Computed values

| Crystal | Symmetry | Method | Remark | Sb-site bond distance averaged over the first neighbor shell [Å] |
|---|---|---|---|---|
| Cl3P3Sb4 | Cm | PBE | - | 2.689 |
| GeSb8Si3Sn2 | Pm | PBEsol | - | 2.663 |
| BGaIn4Sb6 | Cm | r²SCAN | doubtful: the result may have an error that comes from the set-up or the analysis | 2.705 |
| Br2PtSb2Zr | Pm | rVV10 | - | 2.832 |
| ordered ZrSb1.25P0.75 | Pm | LDA | - | 2.963 |
| Al3BSb4 | Cm | PBE | - | 2.563 |
| As8B5Sb3 | Pm | r²SCAN | - | 2.771 |
| AlBSb2 | C2/m | rev-vdW-DF2 | - | 2.274 |
| AlBGaSb3 | Cm | rev-vdW-DF2 | - | 2.531 |
| Al2B3GaSb6 | P3m1 | r²SCAN | doubtful: the result may have an error that comes from the set-up or the analysis | 2.460 |
| BSb2Sc | Cm | PBE | - | 2.618 |